According to r²SCAN, Cu2SiTe3 in Imm2, no. 44 has a magnetic moment of 0.00 μB per atom.

According to GGA-PBEsol, RhPdO4 in P2/m, no. 10 has a magnetic moment of 0.00 μB per atom.

According to r2SCAN+rVV10, Ta2ICl in P-6 has a magnetic moment of 0.00 μB per atom.

According to r2SCAN+rVV10, CuSr2O3 in Immm, no. 71 has a magnetic moment of 0.00 μB per atom.

According to HSEsol, BiTlSe2 in R-3m, no. 166 has a magnetic moment of 0.00 μB per atom.

At the r²SCAN level, Mn3MoN in Pm-3m, no. 221 (remark: the magnetic order is undecided) shows a magnetic moment of 0.00 μB per atom.

According to r²SCAN, Rh4FeSc2SiB2 in P4/mbm, no. 127 (remark: the magnetic order is undecided) has a magnetic moment of 0.03 μB per atom.

At the r2SCAN+U+rVV10 level, jacobsite (Fe2MnO4) shows a magnetic moment of 0.71 μB per atom. As measured, it has a saturation moment per atom of 0.714 μB (spinel, 0 K).

At the GGA-PBE level, FeSbF8 in Cmme, no. 67 shows a magnetic moment of 0.00 μB per atom.

At the r2SCAN+U level, pyrochlore Ni2Hg2OF6 shows a magnetic moment of 0.00 μB per atom.

According to HSE, MgSiB2O6 in R-3, no. 148 has a magnetic moment of 0.00 μB per atom.

According to r2SCAN+rVV10, Co2Cs2Te2Cl in I4/mmm, no. 139 (remark: the magnetic order is undecided) has a magnetic moment of 0.65 μB per atom.

At the r2SCAN+rVV10 level, ZnAc2Rb2Te5 in Cmcm, no. 63 shows a magnetic moment of 0.00 μB per atom.

At the r²SCAN level, Na2IrTl in Fm-3m shows a magnetic moment of 0.00 μB per atom.

At the r²SCAN level, AlMnY in Imma, no. 74 shows a magnetic moment of 0.00 μB per atom.

According to HSE, Ba4As2O in I4mm, no. 107 has a magnetic moment of 0.00 μB per atom.

According to GGA-PBE, CoMnP2 in Pmn21, no. 31 has a magnetic moment of 0.00 μB per atom.

At the GGA-PBE level, PtV3 in Fm-3m, no. 225 shows a magnetic moment of 0.00 μB per atom.

At the r²SCAN level, CuCaAs2 in P4/nmm, no. 129 shows a magnetic moment of 0.00 μB per atom.

According to r²SCAN, HgPbF3 in I4/mmm, no. 139 has a magnetic moment of 0.00 μB per atom.

At the r²SCAN level, Ni11Hf9 in I4/m, no. 87 shows a magnetic moment of 0.00 μB per atom.

According to r²SCAN, TcNbSrKO6 in P4/nmm, no. 129 has a magnetic moment of 0.00 μB per atom.

According to HSE06+D3, brucite MgO2H2 has a magnetic moment of 0.00 μB per atom.

According to r²SCAN, ScWB2O6 in R-3, no. 148 has a magnetic moment of 0.00 μB per atom.